DFT results

According to PBEsol on HSE06 geometries, a magnesium substitutional in diamond cubic Si (charge -1, spin 1/2, about C3v symmetry, nucleus: Si with 4 Si at 2.34 to 2.36 Å, 6.17 Å from the atom with the most spin, mean of 3 alike) has a Voronoi spin population of the atom of 0.018 electrons.
According to r2SCAN on HSE06 geometries, B on Si's site next to C on O's site in α-quartz SiO2 (space group P3221) (charge -1, spin 1, about C1 symmetry, nucleus: Si with 3 O at 1.63 to 1.64 Å and 1 C at 1.78 Å, 1.78 Å from the atom with the most spin) has a Voronoi spin population of the atom of 0.079 electrons.
According to HSE06, the vacancy–hydrogen complex (V_In–H_i) in bixbyite In2O3 (charge -1, spin 1/2, on the In site with 6 O at a mean 2.19 Å, about C1 symmetry, nucleus: In with 6 O at 2.06 to 2.29 Å, 2.29 Å from the atom with the most spin) (remark: this charge is never the stable one) has a Voronoi spin population of the atom of -0.005 electrons, a s contribution to the site's PAW-sphere spin magnetisation of -0.002 electrons, a site-projected net spin of p character (PAW sphere) of -0.005 electrons and an integrated d spin density inside the atomic PAW sphere of -0.001 electrons.
According to PBEsol on HSE06 geometries, a vacancy of As in zinc-blende GaAs (space group F-43m) (charge 0, spin 1/2, about Cs symmetry, nucleus: Ga with 4 As at 2.45 to 2.46 Å, 4.13 Å from the atom with the most spin) (remark: this charge is never the stable one) has a Voronoi spin population of the atom of 0.024 electrons.